First-principles data

ordered Sn0.5Ge0.5Se2 (I-4, No. 82), +1.5% biaxial strain in the (001) plane by DFT (PBE) (remark: without LO-TO splitting) -> highest zone-center phonon frequency 269 cm⁻¹
NiMoP2 (P6_3/mmc, No. 194), +2.4% uniaxial strain along [0001] by DFT (PBE) (remark: without LO-TO splitting) -> highest zone-center phonon frequency 380 cm⁻¹